DFT results

Task: estimate the DFT-r2SCAN result for tantalum tungsten molybdenum sulfide (Ta2WMoS8) (Cm) (+2.4% (001) biaxial strain, out-of-plane dimension fixed).
Answer: DOS within ~0.4 eV of EF 0.365 states/eV per atom

Task: estimate the WC result for CoFe (Pm-3m).
Answer: magnetic moment 2.21 μB/atom
Experiment gives it a saturation moment per atom of 2.5 μB (ordered CsCl type, 298 K, atomically ordered, approximate value).

Task: estimate the PET-OMat-S (machine-learned potential) result for tantalum niobium vanadium oxide (TaNb2VO10) (Amm2) ((100) in-plane biaxial strain of +2%).
Answer: cell volume per atom 17.7 A^3/atom

Task: estimate the PET-OMAD-S (machine-learned potential) result for Li3PbGaTe4 (P-43m).
Answer: lowest zone-center optical phonon frequency (negative if imaginary) 22.60 cm-1

Q: What does TPSS give for molybdenum tungsten telluride (MoWTe4) (P-6m2)?
A: The calculated minimum direct energy gap is 0.930 eV.

Q: What does DFT-PBEsol give for Co3Ni3Cu2 (Pmm2) (+2% biaxial strain in the (100) plane)?
A: The calculated band-gap energy is 0.00 eV.

Task: estimate the DFT (LDA) result for AlAgCu intermetallic (Imma) (cell parameters taken from MgAgCu).
Answer: calculated band-gap energy 0.00 eV

Q: What does PET-OMat-S (machine-learned potential) give for tungsten molybdenum telluride (WMo3Te8) (Pmm2) (remark: doubtful: it includes the strain energy of another functional's geometry)?
A: The formation energy from the elements is -0.22 eV per atom.